crystal & symmetry & system & functional & remark & average DOS within approximately ±0.4 eV of the Fermi level [states/eV per atom] & spin polarisation of the electronic states near the Fermi level [%] & net spin magnetization integrated over the cell [μ_B] & largest atomic spin magnetic moment [μ_B] \\
\hline
Mn₂Fe₃Co & #156 & Ni-for-Co substitution (NiCo), 1 out of 6 & r2SCAN & doubtful: the cells may be in different spin or electronic states, so their differences needn't come from the stated change & 0.765 & 60.32 & 67.53 & 2.870 \\